Simulation summary

formula & method & remark & result \\
\hline
SiOCH(CH$_3$)$_2$/C49-TiSi$_2$(021) (Si-terminated, a < c < b) & rev-vdW-DF2 & this method missed its lab check & formation energy w.r.t. CH$_4$(g) + H$_2$O(g) + SiH$_4$(g) + H$_2$(g) 0.46 eV \\
CH$_2$CCC adsorbed on the Ru(0001) surface & r2SCAN+rVV10//rev-vdW-DF2 & the same calculation in rev-vdW-DF2 missed its lab check & formation energy ΔE$_f$ with respect to gaseous CH$_4$ and H$_2$ 4.91 eV \\
CFC(O)O adsorbed on the Rh(211) surface & r2SCAN+rVV10//rev-vdW-DF2 & the same calculation in rev-vdW-DF2 missed its lab check; the slab's lower magnetic state isn't used & formation energy w.r.t. H$_2$O(g) + CH$_4$(g) + HF(g) + H$_2$(g) 3.37 eV \\
W(CH$_2$)* on Si-terminated t-WSi$_2$(112) & optB88-vdW//rev-vdW-DF2 & the same calculation in rev-vdW-DF2 missed its lab check & formation energy relative to W(s), CH$_4$(g) and H$_2$(g) 1.55 eV \\